At the r²SCAN+rVV10 level, the reaction Sn-O + NH3 → Sn-NH2 + H-O of one molecule with one Sn-O bond in vitreous SnO₂ (for the bond that gave the lowest TS in the search) (remark: barely checked against measurements; a learned potential made the glass; probably about 0.2 eV too low, to judge by coupled cluster on molecules; the search is unsure in glasses with a metal; the attacked bond doesn't fully break; includes the molecule's move from another atom, where it may react more easily) shows an activation energy relative to the molecule's lowest-energy state next to the bond of 0.47 eV. At the rev-vdW-DF2//r²SCAN+rVV10 level, the reaction O-H* + O-SiH3* → (O)2SiH2* + H2 (later ligand exchange; following O-H* + SiH3(NiPr2) → O-SiH3* + HNiPr2; the grafted Si is bonded to one O of the surface) on (101) face of α-cristobalite (SiO₂) bearing 4.9 single silanols (≡Si–OH) per square nanometre (lateral cell size 1.63 nm²) (remark: r2SCAN+rVV10 missed its lab check on barriers) shows an energy barrier of 1.60 eV and a transition-state energy relative to the adsorbed products of 2.30 eV. At the r²SCAN on r²SCAN+rVV10 geometries level, the reaction Si-O + H2 → Si-H + H-O of one molecule with one Si-O bond in vitreous MgSiO₃ (one scissile bond (1.56 Å, chosen for a low TS), attacked Si center bound to 4 O, leaving-group O to 1 Si and 1 Mg at 144° to the scissile bond) (remark: barely checked against measurements; a learned potential made the glass; probably about 0.2 eV too low, to judge by coupled cluster on molecules; the search is unsure in glasses with a metal; includes the molecule's move from another atom, where it may react more easily; the attacked bond doesn't fully break) shows an activation energy relative to the molecule's lowest-energy state next to the bond of 1.81 eV. According to RPBE//r²SCAN+rVV10, the etch step *OH + *OH → *O + H2O(g) (H2O forming from OH and a neighbouring OH; once the site has reacted with 2 HF) on adsorbate-free RuO₂(110) (A = 1.18 nm² per surface cell) (remark: not checked against measurements; its electronic state is in doubt; r2SCAN+rVV10's magnetism here may be an artefact; the initial surface may have a lower form) has a reaction barrier of 1.82 eV. At the RPBE//r²SCAN+rVV10 level, the reaction Te (adatom) + As (top layer) → Te (top layer) + As (adatom) (an adatom's exchange into the top layer) on clean InAs(110) (1.57 nm² cell) (remark: not checked against measurements) shows an activation barrier, largest rise from a minimum to a saddle of 0.62 eV and a reverse activation barrier, largest minimum-to-saddle rise of 0.56 eV. According to rev-vdW-DF2//r²SCAN+rVV10, the etch step (*Si)(*SiH)Si(OH)2 + H2O(g) + H2O(g) → (*Si)Si(OH)3 + *SiH2 + H2O(g) (H2O breaking the Si-Si chain bond, with a second H2O as the proton's relay; once the site has reacted with 1 H2O) on Si(110) surface with each topmost Si atom bonded to one H atom (1.25 nm² slab model) (remark: r2SCAN+rVV10 missed its lab check on barriers) has a barrier height ΔE‡ above the adsorbed pre-reaction complex of 1.85 eV, a transition-state energy minus the sum of the isolated reactant energies of 0.88 eV and a transition-state energy relative to the adsorbed products of 1.23 eV. At the ωB97M-V//r²SCAN+rVV10 level, the reaction GeH3SiH3(g) + H* → GeH3* + SiH4(g) (exchange with a surface group; the molecule's Ge atom gives one of its own H atoms to the leaving group, and takes the surface's) at a surface Ge atom on H-covered Ge(110) (lateral cell area of 1.36 nm²) (remark: not checked against measurements) shows a ΔE‡ (from the adsorbed state) of 1.55 eV, a ΔE‡ measured from the infinitely separated reactants of 1.24 eV, a barrier for the back reaction of the adsorbed products of 1.83 eV and a maximum uphill energy along the full pathway through desorption, from any state to any later one of 1.55 eV. At the rev-vdW-DF2//r²SCAN+rVV10 level, the reaction Mg(C5H5)2(g) → MgC5H5* + C5H5* (dissociative adsorption; MgC5H5 goes to the Ga atom and C5H5 to the P atom) at two top atoms that face each other across a trough (bare Ga and bare P) on clean GaP(110) (1.25 nm² cell) (remark: r2SCAN+rVV10 missed its lab check on barriers; the saddle covers only part of the step) shows a ΔE‡ (from the adsorbed state) of 0.96 eV, a ΔE‡ measured from the infinitely separated reactants of 0.01 eV, a reverse barrier (from the adsorbed state) of 0.28 eV and an overall barrier height, largest energy difference between any state and a later, higher one of 0.96 eV. At the rev-vdW-DF2//r²SCAN+rVV10 level, the reaction O-H* + SiH(NMe2)3 → O-SiH(NMe2)2* + HNMe2 (first ligand exchange) on hydroxylated monoclinic HfO2(-111), with 2.3 terminal OH, 2.3 bridging OH and 2.3 H2O per nm² (1.31 nm² cell) (remark: r2SCAN+rVV10 missed its lab check on barriers) shows a ΔE‡ (from the adsorbed state) of 0.58 eV, a ΔE‡ measured from the infinitely separated reactants of -0.12 eV, a barrier for the back reaction of the adsorbed products of 1.22 eV and a maximum uphill energy along the full pathway through desorption, from any state to any later one of 0.58 eV. At the RPBE//r²SCAN+rVV10 level, the reaction N-SiF3* + NH3 → N-SiF2(NH2)* + HF (co-reactant's ligand exchange; following N-H* + SiF4 → N-SiF3* + HF; the grafted Si is bonded to one NH of the surface) on β-Si₃N₄(0001) surface with 6.0 NH₂/nm² and 6.0 NH/nm² (lateral cell size 1.50 nm²) (remark: r2SCAN+rVV10 missed its lab check on barriers) shows an intrinsic activation energy (adsorbed state to transition state) of 0.75 eV, an energy of the activated complex with the isolated reactants taken as zero of 0.75 eV, a transition-state energy relative to the adsorbed products of 0.36 eV and a maximum rise in energy from any state to a later one on the full reaction and desorption profile of 0.91 eV. According to r²SCAN+rVV10, the etch step HF(g) → F (on 1 Ga) + H (on 1 As) (HF splitting its H-F bond, starting over Ga and As) on adsorbate-free In₀.₅Ga₀.₅As(110) (1.46 nm² slab model) (remark: not checked against measurements; the alloy is an ordered stand-in) has a barrier height ΔE‡ above the adsorbed pre-reaction complex of 0.29 eV, a transition-state energy minus the sum of the isolated reactant energies of -0.30 eV and a backward activation energy E_a,b of 0.41 eV. According to rev-vdW-DF2//r²SCAN+rVV10, the reaction B(C2H5)3(g) → B(C2H5)2* + C2H5* (dissociative adsorption; B(C2H5)2 goes to the Al adatom and C2H5 to the Al rest atom) at an adatom and the nearest rest atom (bare Al and bare Al) on clean AlN(0001)-(2×2) surface with Al adatoms (lateral cell size 1.00 nm²) (remark: r2SCAN+rVV10 missed its lab check on barriers) has an intrinsic activation energy (adsorbed state to transition state) of 0.71 eV, an energy of the activated complex with the isolated reactants taken as zero of -0.58 eV, a barrier ΔE‡ to the back reaction of 0.43 eV and a largest energy rise from any state to any later state along the reaction coordinate of 0.71 eV. According to PBE0-D3(BJ) on r²SCAN+rVV10 geometries, the reaction Si-O + H2S → Si-SH + H-O of one molecule with one Si-O bond in borophosphosilicate glass (BPSG) with 3 B and 2 P atoms per 14 Si atoms (Si₂₈B₆P₄O₇₅ cell) (for the bond that gave the lowest TS in the search) (remark: barely checked against measurements; the glass is a bond-switching model; probably about 0.2 eV too low, to judge by coupled cluster on molecules) has an activation energy relative to the molecule's lowest-energy state next to the bond of 1.25 eV. According to r²SCAN+rVV10, the ligand transfer F* + SiCl2(CH3)2 → Cl* + SiFCl(CH3)2, which hands Cl to a top Sc atom (originally bonded to 6 F) on hexacoordinate site on the (100) face of ScF₃ (A = 1.62 nm² per surface cell) (remark: this method missed its lab check on barriers; a lower path may exist; other bonds change too; the barrier may be largely the molecule's release from another site; the saddle covers only part of the step) has a barrier height measured from the adsorbed state of 0.38 eV, a relative energy of the transition state, with the separated reactants as zero of -0.60 eV and an E_TS − E_products(ads) of 0.79 eV. According to HSE06-D3(BJ)//r²SCAN+rVV10 with a ωB97M-V cluster correction, the etch step (*Si)2SiCl2 + HCl(g) → (*Si)SiCl3 + *SiH (HCl breaking the Si-Si back bond; once the site has reacted with 1 Cl2) on Cl-terminated Si₀.₅Ge₀.₅(100)-(2×1) with one Cl per dimer atom (Si site, nearest neighbors before the step: Cl 2.04 Å, Cl 2.06 Å, Si 2.33 Å, Si 2.33 Å, bond broken: 2.33 Å, cell area: 1.22 nm²) (remark: r2SCAN+rVV10 missed its lab check on barriers; includes the strain of a crowded layer; one random arrangement of the alloy) has a barrier height ΔE‡ above the adsorbed pre-reaction complex of 2.12 eV, a transition-state energy minus the sum of the isolated reactant energies of 1.94 eV, a backward activation energy E_a,b of 2.82 eV and a ΔE‡_overall (maximum of E_j − E_i with state j after state i) of 2.12 eV. At the rev-vdW-DF2//r²SCAN+rVV10 level, the reaction H2(g) + Cl* → H* + HCl(g) (exchange with a surface group; the molecule's H atom bonds to the surface group's Cl atom, and the rest of the molecule stays on the surface) at a surface Ga atom on otherwise clean GaAs(001)-c(4×4)α (adjacent As capped with H, central dimer of the block, 1.28 nm² supercell) (remark: not checked against measurements) shows a ΔE‡ (from the adsorbed state) of 1.48 eV, a ΔE‡ measured from the infinitely separated reactants of 1.42 eV, a barrier for the back reaction of the adsorbed products of 0.53 eV and a maximum uphill energy along the full pathway through desorption, from any state to any later one of 1.48 eV. According to HSE06-D3(BJ)//r²SCAN+rVV10, the reaction B(C2H5)3(g) + H* → B(C2H5)2* + C2H6(g) (exchange with a surface group; the molecule's C atom bonds to the surface group's H atom, and the rest of the molecule stays on the surface) at a surface In atom on hydrogen-covered InN(0001) (θ_H = 0.75 ML, cell area 1.30 nm²) (remark: not checked against measurements) has a ΔE‡ (from the adsorbed state) of 0.92 eV, a ΔE‡ measured from the infinitely separated reactants of 0.04 eV, a barrier for the back reaction of the adsorbed products of 0.64 eV and a maximum uphill energy along the full pathway through desorption, from any state to any later one of 0.92 eV. At the RPBE//r²SCAN+rVV10 level, the ligand transfer F* + SiCl(CH3)3 → Cl* + SiF(CH3)3, which hands Cl to a top In atom (originally bonded to 6 F) on (011̄2) InF₃ (A = 1.17 nm² per surface cell) (remark: r2SCAN+rVV10 missed its lab check on barriers) shows a barrier height measured from the adsorbed state of 0.42 eV, a relative energy of the transition state, with the separated reactants as zero of 0.75 eV and an E_TS − E_products(ads) of 1.11 eV. According to r²SCAN+rVV10, the reaction ZnEt2 → ZnEt* + Et* (dissociative adsorption) on monolayer MoS2, with one top S in 16 missing (1.40 nm² cell) (remark: this method missed its lab check on barriers) has a ΔE‡ (from the adsorbed state) of 1.09 eV, a ΔE‡ measured from the infinitely separated reactants of 0.49 eV and an overall barrier height, largest energy difference between any state and a later, higher one of 1.09 eV. At the rev-vdW-DF2 on r²SCAN+rVV10 geometries level, the reaction Ga-O + NH3 → Ga-NH2 + H-O of one molecule with one Ga-O bond in amorphous Ga2O3 (at one 2.01 Å bond picked as typical, with the attacked Ga bonded to 6 O, and the leaving O to 3 Ga at angles of 112° and 136° to the bond) (remark: barely checked against measurements; a learned potential made the glass; other bonds change too; probably about 0.2 eV too low, to judge by coupled cluster on molecules; the search is unsure in glasses with a metal; a higher saddle may lie on the way) shows an activation energy relative to the molecule's lowest-energy state next to the bond of 0.85 eV. According to r²SCAN+rVV10, the etch step *NH2 + *NH → *N + NH3(g) (NH3 forming from NH2 and a neighbouring NH; once the site has reacted with 3 HCl) on adsorbate-free ZrN(100) (A = 1.36 nm² per surface cell) (remark: not checked against measurements; a higher saddle may lie on the way; its electronic state is in doubt; the initial surface may have a lower form; the saddle covers only a later part of the step) has a reaction barrier of 0.53 eV and an effective activation energy E_a,eff (largest uphill climb from any state to a later one, desorption included) of 1.38 eV. At the ωB97M-V//r²SCAN+rVV10 level, the etch step *TiF + HCl(g) → *TiF-Cl + H (on 1 O) (HCl splitting its H-Cl bond) on fluorinated rutile TiO₂(110) surface with 5.2 terminal and 5.2 bridging F atoms per nm² (A = 1.15 nm² per surface cell) (remark: not checked against measurements; sensitive to the slab's thickness; the surface is metastable, as it has a lower form) shows a barrier height measured from the adsorbed state of 1.79 eV, a relative energy of the transition state, with the separated reactants as zero of 1.58 eV, an activation barrier in the reverse direction of 0.34 eV and a maximum energy climb along the reaction path, from any state to a later one of 1.79 eV. At the rev-vdW-DF2//r²SCAN+rVV10 level, the reaction Cr(CO)6 → Cr(CO)5* + CO (neutral ligand's displacement) on hydroxylated (0001) surface of α-Al₂O₃ with a bridging OH density of 15.3 nm⁻² (lateral cell area of 1.37 nm²) (remark: not checked against measurements; the saddle may be that of another motion) shows a ΔE‡ (from the adsorbed state) of 1.66 eV, a ΔE‡ measured from the infinitely separated reactants of 1.30 eV, a barrier for the back reaction of the adsorbed products of 0.81 eV and a maximum uphill energy along the full pathway through desorption, from any state to any later one of 1.66 eV. At the r²SCAN+rVV10 level, the reaction SnH4(g) → SnH3* + H* (dissociative adsorption; SnH3 goes to the Sn atom and H to the Ge atom) at the two atoms of one dimer (bare Ge and bare Sn) on otherwise H-terminated Ge(001)-(2×1) (lateral cell area of 2.56 nm²) (remark: this method missed its lab check on barriers; the saddle covers only part of the step) shows a ΔE‡ (from the adsorbed state) of 0.20 eV and a ΔE‡ measured from the infinitely separated reactants of -0.35 eV.